* adsorbate-free β-Si₃N₄(0001), C atom (bonded to 3 H and N; one of 8 alike) of intact adsorbed Hf(NMe2)4, coverage 0.67 per nm²: PBEsol ΔSCF on r2SCAN+rVV10 geometries (remark: not checked against measurements; the surface is metastable, as it has a lower form; partly dissociated, with a bond stretched by over 18%) C 1s XPS chemical shift vs. C bonded to 3 H and one N in gaseous tetrakis(dimethylamido)hafnium 0.40 eV
* gas-phase reaction SiCl2(NH2)2 → SiCl2(NH2) + NH2: ωB97M(2)//PBE0-D3(BJ) (remark: not checked against measurements) bond dissociation enthalpy at 298 K 473.7 kJ mol⁻¹
* bare copper(111), reaction Ru(EtCp)2 → C14H17Ru* + H* (by C-H scission; Ru(EtCp)2 = bis(ethylcyclopentadienyl)ruthenium) at a full inhibitor layer of 3-hexyne (bound by hexyne → C6H9* + ½ H2; 2.7 per nm²), 1.48 nm² cell: r2SCAN+rVV10 (remark: not checked against measurements; an unconfirmed saddle; the inhibitors move aside, over an unknown barrier) energy of the transition state with respect to the separated reactants 1.15 eV, activation energy from the adsorbed state 1.82 eV, ΔETS, inhibited minus uninhibited surface, each at its best site 1.19 eV
* non-crystalline InGaZnO₄, Ga atom (bonded to 4 O; to 5 O without the defect; 2.11 Å from the defect) at an O vacancy holding one H (charge +1; as H on metal; the missing O was bonded to 1 In and 2 Ga; nearest metals Ga at 1.9 Å, Ga at 2.1 Å, In at 2.3 Å, Zn at 2.8 Å and Zn at 3.1 Å): LAK on r2SCAN geometries (remark: such values missed their lab check; a learned potential made the glass; includes a lasting rearrangement of the glass) gallium-71 quadrupolar coupling C_Q 20.2 MHz
* MnP-type NiSi, axes b < a < c: r2SCAN + Boltzmann transport with electron-phonon scattering (remark: this method missed its lab check) ρph along the a axis at 295 K 8.66 micro-ohm cm, electron-phonon resistivity at 295 K along [010] 9.55 micro-ohm cm, ρc(295 K), phonon-limited 9.25 micro-ohm cm, resistivity due to phonon scattering at T = 295 K (1/σ_avg, with σ averaged over directions) 9.14 micro-ohm cm, electron mean free path λ at 295 K, from the ρλ product and the phonon-limited resistivity 13.9 nm
* fluorite-type CoSi₂, migration of the Nb_Co–v_Co pair, path: the lowest for long-range travel: PBEsol (remark: a rival form or path lies close; not checked against measurements) migration volume (positive if pressure raises the barrier) 5.2 Å^3, minimum ∂Em/∂ε_biax over orientations, (001) plane, tensile strain positive -211 meV/%, highest slope of migration energy vs. tensile biaxial strain in the (001) plane among hop orientations 129 meV/%, smallest signed change in migration barrier per unit tensile strain over all orientations, uniaxial stress along [100] -126 meV/%, (∂Em/∂ε)_max over orientations, uniaxial stress along [100], tension positive 85 meV/%
* Ti-Be compound Ti₂Be₁₇ (space group R-3m, No. 166), r2SCAN structure: r2SCAN ballistic conductance per unit area across the (0001) plane 0.410 ×10¹⁵ S/m², ballistic conductance per unit area across the (10-10) plane 0.436 ×10¹⁵ S/m², ballistic conductance per unit area across the (11-20) plane 0.428 ×10¹⁵ S/m², ballistic conductance per unit area across the (10-11) plane 0.426 ×10¹⁵ S/m²
* H-terminated Si(110) (one H per surface Si atom), etch step (*Si)(*SiH)2SiF + H2O(g) → (*SiH)2SiF(OH) + *SiH (H2O breaking the Si-Si back bond), 1.25 nm² cell: r2SCAN+rVV10 (remark: so low a frequency is only rough) lower bound on the magnitude of the TS imaginary frequency 173 cm⁻¹
* OH_S in free-standing monolayer 1T-ZrS₂: rev-vdW-DF2 (remark: depends on the cell's size; such values missed their lab check) acceptor level (0/−) above Ev 1.73 eV, acceptor level (0/−) below Ec -0.59 eV, position of the 0/-1 defect transition level relative to E_vac -4.86 eV
* O vacancy with added H near the amorphous Al₂O₃/amorphous InGaZnO₄ interface, 1.4 Å into the amorphous Al2O3 from interface 2: HSE06 (remark: one site in one model; not checked against measurements) energy gain on capture of a free H atom (positive if bound) without change of the charge state +1 4.01 eV
* unsaturated bond on a Si atom bonded to three other Si atoms, close to the interface of Si₂N₂O on Si(001), 1.0 Å into the Si from interface 2, total charge 0, reaction: Si• + H2 → Si-H + H: r2SCAN (remark: one path at one site in one model; the released atom ends up bonded, not free; an end point may not be fully relaxed; the path dips below its end; only H's modes are counted; the same calculation in HSE06 missed its lab check) zero-point energy of the transition state minus that of the reactant state, with hydrogen -0.149 eV, zero-point correction to the forward migration or reaction barrier for ²H -0.105 eV, zero-point vibrational energy correction to the reverse activation barrier, ordinary hydrogen (¹H) -0.121 eV, zero-point energy correction to the reverse barrier for deuterium -0.085 eV, ΔZPE of reaction for H -0.028 eV, ΔE_ZPE (reaction, D) -0.020 eV
* SiO2 on the polar faces of 4H-SiC (model 3), C atom (bonded to 3 Si at 1.78 to 1.79 Å; 3.1 Å from the defect's centre; 0.8 Å into the 4H-SiC from the interface at the C face (000-1) of 4H-SiC) at a C dangling bond (backed by three Si) with added F (charge -2; 0.1 Å into the 4H-SiC from the interface at the C face (000-1) of 4H-SiC) in a stack: HSE06 ΔSCF (remark: atoms' shifts narrowly missed their lab check; one small model of the interface) C 1s XPS chemical shift from the mean binding energy in the defect-free 4H-SiC interior -2.59 eV
* amorphous Ga-Zn oxide (Ga:Zn = 5:1), H atom (of a hydroxyl; nearest O at 1.044 and 1.41 Å; its O has Ga at 1.84 Å (which has 4 O), Ga at 1.89 Å (5 O)) at interstitial H (charge +1; as a hydroxyl; nearest metals Ga at 2.3 Å, Ga at 2.4 Å, Zn at 2.4 Å, Ga at 2.7 Å and Ga at 2.8 Å): r2SCAN (remark: such values missed their lab check, which had only other elements; a learned potential made the glass) nuclear quadrupole coupling constant C_Q of ²H 0.111 MHz, asymmetry parameter of the nuclear quadrupole interaction 0.12
* bare tungsten(110), reaction Mo(CO)6 → Mo(CO)5* + CO* at a full inhibitor layer of methanesulfonic acid (bound by MeSO3H → CH3SO3* + ½ H2; 6.1 per nm²), 1.48 nm² cell, gas at 10 Pa: transition-state theory on r2SCAN+rVV10 (remark: not checked against measurements; from a constrained structure, not a true saddle; with estimated vibrations) log10(ν / s⁻¹) of the reaction out of the adsorbed state at 250 °C 10.0, base-10 logarithm of the unimolecular rate constant from the adsorbed state in s⁻¹ at 250 °C -62.7
* yttrium gold germanide YAuGe (space group P6₃mc, No. 186), r2SCAN structure: LAK + Boltzmann transport with a constant mean free path (remark: not checked against measurements) transverse orbital magnetoresistance ratio averaged over three axes for field times mean free path of 100 T nm 2.6 %, transverse orbital magnetoresistance ratio averaged over three axes for field times mean free path of 1000 T nm 110 %, longitudinal Lorentz-force magnetoresistance Δρ/ρ0 (three-axis mean, B × mean free path = 100 T nm) 0.48 %, longitudinal Lorentz-force magnetoresistance Δρ/ρ0 (three-axis mean, B × mean free path = 1000 T nm) 7.9 %
* gas-phase dissociative electron attachment e⁻ + LaH(OMe)2 → LaH(OMe)⁻ + OCH3: B2GP-PLYP-D3(BJ)//ωB97X-D3(BJ) (remark: not checked against measurements) thermochemical threshold at 0 K 4.13 eV
* rocksalt-structured GaN with 25% of its cation sites taken by Mg and 12.5% by Ta, stress-free, one quasi-random Ga30Mg12Ta6N48 cell: LDA (remark: not checked against measurements) lattice constant a 4.247 Å
* amorphous Al2O3, reaction Al-O + H2O → Al-OH + H-O of one molecule with one Al-O bond, at one 1.72 Å bond picked for a low transition state, with the attacked Al bonded to 4 O, and the leaving O to 3 Al at angles of 127° and 148° to the bond: transition-state theory on r2SCAN+rVV10 (remark: not checked against measurements; a learned potential made the glass; other bonds change too; may be several orders of magnitude too high; the search is unsure in glasses with a metal; the attacked bond doesn't fully break; includes a lasting rearrangement of the glass; a higher saddle may lie on the way; no tunnelling or back reaction) base-10 logarithm of the per-bond reaction rate in s⁻¹ under equilibrium with the gas phase (p = 1 bar, T = 25 °C) 5.6
* unsupported 6-cation-layer Hf₀.₅Zr₀.₅O₂ (100) slab cleaved from the monoclinic P21/c phase, Hf and Zr in alternate planes, with 2 HCl taken up on each face per 27 Å² cell: r2SCAN+rVV10 (remark: the same calculation in HSE06 missed its lab check; sensitive to the arrangement of H; the k-mesh can miss a band edge) ionization energy (IE) from the bulk VBM to the mean vacuum level of the two faces 8.63 eV
* monoclinic ZrO2 (space group P21/c), interstitial N, in its lowest form at each charge: HSE06 (remark: the supercell may bias an open shell's anisotropy; not checked against measurements) sensitivity of the defect formation energy to biaxial tensile strain in the (001) plane, charge state +2, electron chemical potential at the VBM -86 meV/%, formation energy change per unit tensile strain under [100] uniaxial stress, q = +2, EF at the valence band maximum 11 meV/%
* polar orthorhombic (Pca21) Hf₀.₅Zr₀.₅O₂ with Zn on 3.12% of the cation sites and compensating vacancies on 1.56% of the O sites, stress-free, one quasi-random Zr16Hf15ZnO63 cell: r2SCAN (remark: not checked against measurements) B_VRH 204 GPa, shear modulus (Voigt–Reuss–Hill average) 104 GPa
* scandium germanide ScGe₂ (space group Cmcm, No. 63), r2SCAN structure, axes c < a < b: LAK + Boltzmann transport with a constant mean free path (remark: the same calculation in r2SCAN missed its lab check; so anisotropic that a polycrystal's value can lie far from the mean) apparent carrier concentration from the magnitude of the mean Hall coefficient at 295 K 2.95 ×10²² cm⁻³, μ_Hall/ℓ (T = 295 K, MFP ℓ in nm) 1.64 cm² V⁻¹ s⁻¹
* gas-phase reaction In(allyl)Me2 → InMe2 + allyl: a collision-limit estimate on CCSD(T)//PBE0-D3(BJ) (remark: not checked against measurements; the program warned about an electronic state) upper limit of log10 k∞ (k∞ in s⁻¹) at 200 °C -4.7, upper limit of log10 k∞ (k∞ in s⁻¹) at 300 °C -0.6, upper limit of log10 k∞ (k∞ in s⁻¹) at 400 °C 2.2
* GaN (space group P63mc), interstitial H at the inversion domain boundary of the type IDB* on (10-10), charge +1: r2SCAN Bader charge of H at the lowest-energy site in the fault 0.30 e, distance between hydrogen and its closest atom at the energetically most favorable site in the fault 1.017 Å, net atomic charge of H from Bader analysis, far from the fault 0.25 e, H nearest-neighbour distance far from the fault plane 1.009 Å
* amorphous In-Ga-Zn-O (In:Ga:Zn = 2:1:1), O atom (bonded to 2 In and 1 Ga; 2.81 Å from the defect) at interstitial H (charge +1; as a hydroxyl; nearest metals Zn at 2.5 Å, In at 2.5 Å, In at 2.6 Å, Ga at 2.7 Å and In at 3.1 Å): LAK on r2SCAN geometries (remark: such values missed their lab check; a learned potential made the glass) ¹⁷O NMR quadrupolar coupling parameter C_Q 5.42 MHz
* hydroxylated α-cristobalite SiO₂(101) (4.9 OH/nm², single silanols), etch step (*O)3Sn(OH) + HCl(g) → (*O)3SnCl + H2O(g) (HCl replacing OH; Sn in place of the reacting Si atom), 1.63 nm² cell: r2SCAN+rVV10 (remark: the saddle covers only a later part of the step; so low a frequency is only rough) lower bound on the magnitude of the TS imaginary frequency 83 cm⁻¹
* gas-phase reaction IrI3 → IrI2 + I: ωB97M(2)//PBE0-D3(BJ) (remark: not checked against measurements; a ground state's spin is unsure; spin-orbit coupling is treated only roughly) reaction enthalpy ΔrH at T = 298 K 178.1 kJ mol⁻¹
* L12 Al3Sc(111) / 2 atomic planes of rock-salt TiN(001) / L12 Al3Sc(111) junction, listed from the bottom up, matched at 3:10:3 surface cells, strained by up to 2.3%, close-packed rows parallel, the two leads aligned: r2SCAN (remark: an idealized interface) vertical distance between the facing atomic planes of TiN and the Al₃Sc below it 2.58 Å, shortest Al-N contact at the bottom TiN-on-Al₃Sc interface 2.12 Å, shortest Al-Ti contact at the bottom TiN-on-Al₃Sc interface 2.78 Å, shortest Sc-N contact at the bottom TiN-on-Al₃Sc interface 2.38 Å, shortest Sc-Ti contact at the bottom TiN-on-Al₃Sc interface 3.04 Å
* gas-phase electron-impact dissociative ionization Rh(PF₃) + e⁻ → PF₃⁺ + Rh + 2e⁻: CCSD(T)//ωB97X-D3(BJ) (remark: not checked against measurements; a ground state's spin is unsure; an atom's spin-orbit lowering may be too small) thermochemical threshold at 0 K 13.57 eV
* amorphous In-Ga-Zn oxide (In:Ga:Zn = 3:1:2), O atom (bonded to 1 Ga and 3 Zn at 1.85 to 2.11 Å), defect-free, quenched sample 6: r2SCAN (remark: such values missed their lab check; a learned potential made the glass) ¹⁷O NMR quadrupolar coupling parameter C_Q -3.28 MHz, asymmetry parameter of the nuclear quadrupole interaction 0.76
* dissociation step SiH₂N(CH₃)₂(a) → N(CH₃)₂(a) + SiH₂(a) on the Si-terminated (10-11) slab of hexagonal MoSi₂: harmonic transition-state theory on r2SCAN+rVV10//rev-vdW-DF2 (remark: the same calculation in rev-vdW-DF2 missed its lab check on barriers; the surface itself rearranges; further bonds break past the saddle) log10(kf/s⁻¹) at 200 °C 8.4, log10(kf/s⁻¹) at 300 °C 9.2, log10(kf/s⁻¹) at 400 °C 9.7
* thermal ALD of Mo on Mo(110) from MoOCl4, then Zn(C2H5)2, doses: 10 Pa for 2 s then 100 Pa for 10 s, with 5 s purges: a mean-field microkinetic model on optB88-vdW//rev-vdW-DF2 (worse than guessing on published processes) (remark: this model missed its lab check; saturation is unsure, as dense layers rebuild the surface; no growth of Mo, with solid MoCl2 favoured; that may be false, as this functional puts deposition too far uphill; not yet steady) net number of Mo atoms deposited per unit area per cycle at 100 °C 0.00 atoms/nm²